| compound | space group | case | theory | average DOS within approximately ±0.4 eV of the Fermi level [states/eV per atom] |
|---|---|---|---|---|
| NaLiGaH2 | I4mm | Zn substituting for Ga, 1 in 5 | DFT (PBE) | 0.114 |
| Ga3NPAs | P3m1 | Sn substituting for As, 1 in 4 | DFT (PBEsol) | 0.138 |